With optB88-vdW, we obtain for substitutional Pd on the Au site in CoAuSn₆ (space group R3̄, rhombohedral) (1 in 4) a density of states within about 0.4 eV of the Fermi level of 0.561 states/eV per atom.

Calculations on substitutional Cd on the W site in epsilon-Fe2N-type W₂C (1 in 18) with MS-PBEl yield a density of states within about 0.4 eV of the Fermi level of 0.474 states/eV per atom.

Calculations on a neutral Ir vacancy in Sr2Ir3Rh (space group R-3m) (24-atom cell) with DFT-LDA yield a density of states within about 0.4 eV of the Fermi level of 1.071 states/eV per atom.

With vdW-DF3-opt1, we obtain for SrCu3Si2 (space group P63/mmc) a density of states within about 0.4 eV of the Fermi level of 0.376 states/eV per atom.

Calculations on NbWMo₁₄ (space group P4/mmm, tetragonal) with rev-vdW-DF2 yield a density of states within about 0.4 eV of the Fermi level of 0.615 states/eV per atom.

With revTPSS, we obtain for NiAs-type AlP (space group P6₃/mmc, hexagonal) a density of states within about 0.4 eV of the Fermi level of 0.175 states/eV per atom.

Calculations on a neutral Sr vacancy (9-fold site) in Sr₃Cu₂Ge₃ (space group Cmcm, orthorhombic) (32-atom cell) with HSE yield a density of states within about 0.4 eV of the Fermi level of 0.372 states/eV per atom.

With r²SCAN, we obtain for substitutional Ag on the Ni site (site 3 of 4) in Fe₃Co₂Ni₇ (space group Pm, monoclinic) (1 in 14) a density of states within about 0.4 eV of the Fermi level of 0.586 states/eV per atom, a spin polarisation near the Fermi level of -51.63 %, a net spin moment of the cell of 33.47 μB and a largest spin moment on one atom of 3.069 μB.

Calculations on substitutional Pt on the Ir site in IrCoGe₄ (space group P4/mmm, tetragonal) (1 in 4) with r²SCAN yield a density of states within about 0.4 eV of the Fermi level of 0.350 states/eV per atom.

Calculations on TaNb₂Mo₉ (space group Immm, orthorhombic) with optPBE-vdW yield a density of states within about 0.4 eV of the Fermi level of 0.547 states/eV per atom and an energy of mixing from NbMo3 and TaMo3 in the Fm-3m structure of -0.212 meV/atom.

Calculations on Y6PtIn2 (space group P-62m) with HSE yield a density of states within about 0.4 eV of the Fermi level of 0.992 states/eV per atom.

With GAM, we obtain for a neutral Ga antisite on the Rh site (14-fold site) in Sc₂Rh₅GaB₂ (space group P4/mbm, tetragonal) (40-atom cell) a density of states within about 0.4 eV of the Fermi level of 0.357 states/eV per atom.

With r²SCAN, we obtain for substitutional Mo on the Nb site in Ta₂NbN₃ (space group P6̄, hexagonal) (1 in 6) a density of states within about 0.4 eV of the Fermi level of 0.179 states/eV per atom.

With GGA-PBEsol, we obtain for substitutional Zn on the Pt site (next to 6 Y) in Y₆Pt₁₃Ga₄ (space group Im3̄m, cubic) (1 in 26) a density of states within about 0.4 eV of the Fermi level of 0.423 states/eV per atom.

With GGA-PBEsol, we obtain for a neutral O vacancy (next to 2 Ir) in pyrochlore Lu₂Ir₂O₇ (44-atom cell) a density of states within about 0.4 eV of the Fermi level of 0.488 states/eV per atom.

With GFN1-xTB (tight binding), we obtain for a neutral F interstitial in TiPt₃Se₈ (space group P3̄m1, trigonal) (36-atom cell) a density of states within about 0.4 eV of the Fermi level of 0.392 states/eV per atom.

With HSE, we obtain for substitutional Rh on the Mo site in D019 MoIr₃ (1 in 6) a density of states within about 0.4 eV of the Fermi level of 0.566 states/eV per atom.

With r2SCAN+SOC, we obtain for a neutral Sn vacancy in Pt₅SnP (space group P4/mmm, tetragonal) (28-atom cell) a density of states within about 0.4 eV of the Fermi level of 0.274 states/eV per atom.

Calculations on a neutral Ca antisite on the Zr site in CaZrIr₂ (space group P4/mmm, tetragonal) (32-atom cell) with GGA-PBEsol yield a density of states within about 0.4 eV of the Fermi level of 0.368 states/eV per atom.

With r²SCAN, we obtain for a neutral Cu vacancy (next to 1 Au, 6 Cu and 4 Ga) in Au3Cu7Ga4 (space group P-1) (28-atom cell) a density of states within about 0.4 eV of the Fermi level of 0.288 states/eV per atom.

Calculations on Hf2ZrCr2N5 (space group R-3m) with BEEF-vdW yield a density of states within about 0.4 eV of the Fermi level of 0.314 states/eV per atom, a spin polarisation near the Fermi level of -8.77 % and a largest spin moment on one atom of 2.381 μB.

Calculations on a neutral Cd vacancy in LaPdCd (space group P31m) (27-atom cell) with optPBE-vdW yield a density of states within about 0.4 eV of the Fermi level of 0.745 states/eV per atom.

Calculations on substitutional P on the N site (site 7 of 7) in V₂W₆CN₇ (space group P3m1, trigonal) (14.3% P) with HISS yield a density of states within about 0.4 eV of the Fermi level of 0.302 states/eV per atom.

With HISS, we obtain for a neutral N vacancy (site 5 of 7) in InGa₇N₇As (space group Pm, monoclinic) (32-atom cell) a density of states within about 0.4 eV of the Fermi level of 0.093 states/eV per atom.